First-principles data

Q: What does HISS give for CaMnF6 [R-3] (-3% uniaxial strain parallel to [0001])?
A: The lowest optical phonon at the zone centre (negative if imaginary) is 41.64 cm⁻¹.

Task: estimate the DFT (PBEsol) result for Tl2PbI3Cl [Cm].
Answer: electron effective mass 0.46 electron masses

Task: estimate the DFT (PBEsol) result for CaAgO2 [C2/m].
Answer: mean distance from the Ca site to its 6 nearest neighbours 2.382 Å

Task: estimate the DFT (PBEsol) result for In2C3N6 [C2/m].
Answer: bulk modulus 97 GPa

Task: estimate the DFT (PBEsol) result for Ti2As [P4/nmm].
Answer: density of states within about 0.2 eV of the Fermi level 0.708 states/eV per atom

Task: estimate the PET-OMat-S (machine-learned potential) result for Ti2ZrVGe2 [P-4m2] (-1.5% (001) biaxial strain).
Answer: energy relative to the unstrained cell 5.660 meV/atom and mean in-plane stress, positive in tension -3.652 GPa

Q: What does r2SCAN+SOC give for Cd2Zn2STe3 [Pmm2]?
A: The calculated band gap is 0.97 eV.

Task: estimate the hybrid DFT (HSE06) result for B2PAs [P-4m2] (ε_biax = +1.5% in the (100) plane, all other strains zero).
Answer: mean distance to the nearest neighbour 2.012 Å, shortest distance from As to its first shell of neighbours 2.060 Å and longest distance from As to its first shell of neighbours 2.072 Å